r2SCAN+rVV10 gives Pt6Si5 (001) on a NbBO4 (100) substrate a shortest distance across of 1.70 Å and an interface dipole of 0.0760 eV.
r2SCAN+rVV10 predicts that P42/nmc Nb4O5(100) on I-42d CuAlS2(101) has a shortest distance across of 1.74 Å and an interface dipole of -0.574 eV.
r2SCAN+rVV10 gives TaIr3 (110) on a Sr3Sn2O7 (100) substrate a shortest distance across of 1.84 Å and an interface dipole of 2.57 eV.
r2SCAN+rVV10 gives CuSe2 (001) on a MgTe2O5 (010) substrate, coincidence cell 3 a shortest distance across of 2.06 Å and an interface dipole of 0.0377 eV.
r2SCAN+rVV10 predicts that B6O (0001) on a trigonal SiO2 (10-10) substrate, coincidence cell 2 has a shortest distance across of 1.41 Å.
r2SCAN+rVV10 gives Im-3m Ta(100) on Pmc21 InGaN2(010) [wurtzite (10-10)] a shortest distance across of 2.09 Å and an interface dipole of -0.545 eV.
r2SCAN+rVV10 predicts that Rh (111) on a WS2 (0001) substrate has a shortest distance across of 2.34 Å and an interface dipole of 0.466 eV.
r2SCAN+rVV10 predicts that P63/mmc CrSb(10-10) on P63/mmc WS2(0001) has a shortest distance across of 3.23 Å and an interface dipole of 0.0857 eV.
r2SCAN+rVV10 gives HoMg (110) on a CuAlS2 (110) substrate a shortest distance across of 2.69 Å and an interface dipole of -0.589 eV.
r2SCAN+rVV10 predicts that Fm-3m PrH2(111) on Pmc21 AlGaN2(010) [wurtzite (10-10)] has a shortest distance across of 1.68 Å and an interface dipole of -1.42 eV.
r2SCAN+rVV10 predicts that NbB (010) on a Ca2SnO4 (010) substrate, coincidence cell 4 has a shortest distance across of 1.94 Å and an interface dipole of -0.237 eV.
r2SCAN+rVV10 gives Ru (10-10) on a RbHoS2 (10-14) substrate, coincidence cell 2 a shortest distance across of 2.35 Å and an interface dipole of 1.89 eV.
r2SCAN+rVV10 predicts that Ti5Si3 (10-10) on a Ba3GeO (010) substrate has a shortest distance across of 1.83 Å and an interface dipole of 1.93 eV.
r2SCAN+rVV10 gives VIr3 (100) on a Ca2ZnN2 (001) substrate a shortest distance across of 1.81 Å and an interface dipole of 3.81 eV.
r2SCAN+rVV10 gives P-421m BaSe3(001) on I-4 Cu2ZnSnS4(001) a shortest distance across of 2.31 Å.
r2SCAN+rVV10 predicts that Ni (111) on an In2Si2O7 (010) substrate has a shortest distance across of 1.99 Å and an interface dipole of 0.545 eV.
r2SCAN+rVV10 gives Au (111) on a MgCN2 (01-12) substrate a shortest distance across of 2.63 Å and an interface dipole of 0.807 eV.
r2SCAN+rVV10 gives Pb (111) on a CaIn2P2 (0001) substrate a shortest distance across of 2.99 Å and an interface dipole of -0.978 eV.
r2SCAN+rVV10 predicts that AlTi4N3 (0001) on a monoclinic HfZrO4 (102) [ferroelectric hafnia (210)] substrate has a shortest distance across of 2.08 Å and an interface dipole of 1.87 eV.
r2SCAN+rVV10 gives Cu2CdGeSe4 (001) on a BiS2 (10-1) substrate a shortest distance across of 2.20 Å.
r2SCAN+rVV10 gives IrSi (101) on a BiAlO3 (11-20) substrate a shortest distance across of 1.66 Å.
r2SCAN+rVV10 gives WN (10-10) on a K3OI (100) substrate a shortest distance across of 2.79 Å and an interface dipole of 2.55 eV.
r2SCAN+rVV10 predicts that YAg (100) on an In4Se3 (100) substrate has a shortest distance across of 2.73 Å and an interface dipole of -1.28 eV.
r2SCAN+rVV10 gives Ca (110) on a RuGe (110) substrate a shortest distance across of 2.78 Å and an interface dipole of -2.19 eV.
r2SCAN+rVV10 gives TiSb2 (101) on a Cu2ZnSnS4 (100) substrate a shortest distance across of 2.28 Å and an interface dipole of -0.499 eV.
r2SCAN+rVV10 predicts that Na (110) on a SrF2 (111) substrate has a shortest distance across of 2.35 Å and an interface dipole of 1.23 eV.
r2SCAN+rVV10 gives RhTe (10-11) on a Ca4As2O (101) substrate a shortest distance across of 2.48 Å and an interface dipole of 2.05 eV.
r2SCAN+rVV10 predicts that Pt (111) on a Ca3V2O8 (201) substrate has a shortest distance across of 2.04 Å and an interface dipole of 1.17 eV.
r2SCAN+rVV10 gives VN (100) on a Ba3P2O8 (0001) substrate a shortest distance across of 2.94 Å and an interface dipole of 0.871 eV.
r2SCAN+rVV10 predicts that I4/mmm In(101) on P63/mmc NiSb(0001) has a shortest distance across of 2.48 Å.
r2SCAN+rVV10 predicts that Fm-3m Au(111) on P42/nmc HfO2(001) has a shortest distance across of 2.36 Å and an interface dipole of 0.157 eV.
r2SCAN+rVV10 predicts that TiIr3 (110) on a Ca2GeO4 (010) substrate has a shortest distance across of 1.94 Å and an interface dipole of 2.11 eV.